Calculated properties

Ti₅In (P6̄2m, hexagonal), neutral In-on-Ti antisite defect (next to 2 In and 10 Ti), 36-atom simulation cell, In-rich chemical potentials by HSE06 (remark: doubtful: it includes the strain energy of another functional's geometry) => formation energy -0.5 eV
Zr₃S₂Se₃Te, neutral Zr monovacancy (next to 4 S and 2 Se) in a sheet, 27-atom cell, μ_i = μ_i(pure element) by r²SCAN+SOC (remark: doubtful: it includes the strain energy of another functional's geometry) => formation energy 6.5 eV
Mg₂RuIn (P6₃/mmc, hexagonal), (0001)-oriented surface, 8.3 Å slab by r2SCAN => calculated band gap 0.0 eV
reidite (ZrSiO₄) (I4₁/a, tetragonal), Se on the Si site, 1 out of 4 by PBEsol => calculated widest gap near the Fermi level 2.999 eV, calculated gap between filled and empty levels 2.999 eV; vs expt.: undoped ZrSiO4 (body-centred tetragonal, I41/amd): band gap 6.5 eV (approximate)
RbScCr₂O₈ (C2/m, monoclinic), S on the O site (site 1 of 3), 1 out of 24 by r2SCAN => substitution energy 2.9 eV
Mg₄IrPtIn₂ (P6̄m2, hexagonal), (112̄0)-oriented surface, 6.9 Å slab by HSE06 (remark: doubtful) => density of states within about 0.2 eV of the Fermi level 0.489 states/eV per atom
Mo₄SSe₂Te₅ (Cm, monoclinic), neutral Mo monovacancy (site 3 of 4), 24-atom cell, μ_i = μ_i(pure element) by HSE06 (remark: doubtful: it includes the strain energy of another functional's geometry) => formation energy 4.0 eV
Ca₂AuGa (P4/mmm, tetragonal) by PET-OMat-S (machine-learned potential) (remark: without LO-TO splitting) => highest zone-center phonon frequency 196 cm-1
Nb₁₂PtSn₃ (Pmmm, orthorhombic) by PBEsol => density of states within about 0.4 eV of the Fermi level 1.021 states/eV per atom
CsBr₃ (Pnma, orthorhombic), (010)-oriented surface, 16.4 Å slab by PBEsol+D3 => electron affinity 3.9 eV
Ga₄Al₃Sb₇ (R3, rhombohedral), Cd on the Ga site (site 2 of 2), 1 out of 8 by r2SCAN => lattice constant a 11.53 Å, lattice constant c 10.74 Å, mean distance from the doped site to its 4 nearest neighbours 2.774 Å, change in volume per atom 1.126 %
RbCa2Cl5 (Immm) by PET-OMAD-S+D3(BJ) (machine-learned potential) => shear modulus (Hill average) 15.82 GPa, Young's modulus (Hill average) 40.57 GPa, Poisson's ratio (Hill average) 0.282, longitudinal speed of sound in a polycrystal 4.284 km/s, transverse speed of sound in a polycrystal 2.360 km/s, elastic Debye temperature 267.6 K
Pb₂CdSe₂Te (P3̄m1, trigonal), neutral Cd monovacancy, 24-atom cell, μ_i = μ_i(pure element) by PBEsol => formation energy 1.9 eV
Ba₃NiO₄ (R3̄c, rhombohedral) by HSE03 => calculated widest gap near the Fermi level 3.236 eV, calculated gap between filled and empty levels 3.236 eV, largest spin moment on one atom 1.504 μB
TlInF3 (C2/m), (110) surface, 8.4 Å film by HSE06 => electron affinity 2.8 eV
AgZnAsO₄ (I4̄, tetragonal) by HSE06 => calculated smallest direct gap 3.460 eV
TiZrCN (R3m), Se substituting for N, 1 in 7 by BLYP (remark: doubtful: it includes the strain energy of another functional's geometry) => substitution energy 3.7 eV
NiAu6Cu5 (Immm) by r2SCAN => lattice constant a 4.055 Å, lattice constant b 7.034 Å, lattice constant c 12.13 Å, density 14.96 g/cm³, mean distance to the nearest neighbour 2.670 Å, shortest distance between two atoms 2.662 Å
Nb₂WCo₉ (R3m, rhombohedral), neutral Co monovacancy (site 3 of 3), supercell of 36 atoms by PBEsol => density of states within about 0.4 eV of the Fermi level 1.004 states/eV per atom
Pd₈Si₂P (C2/m, monoclinic) by PET-OMat-S (machine-learned potential) => lowest optical phonon at the zone centre (negative if imaginary) 60.59 cm⁻¹
CoCr₂Te₄ (C2/m, monoclinic), (001)-oriented surface, 11.6 Å slab by HSE12 => calculated band gap 0.0 eV
Mg₂ZrO₄ (C2/m, monoclinic), (010)-oriented surface, 6.6 Å slab by HSE06 => electron affinity 1.7 eV
SrAsH (R3m, rhombohedral), neutral H interstitial, 36-atom cell, μ_i = μ_i(pure element) by rMS-RPBEl (remark: doubtful: it includes the strain energy of another functional's geometry) => formation energy 1.4 eV
TaW2Mo5 (I4/mmm) by HSE06 => density of states within about 0.4 eV of the Fermi level 0.381 states/eV per atom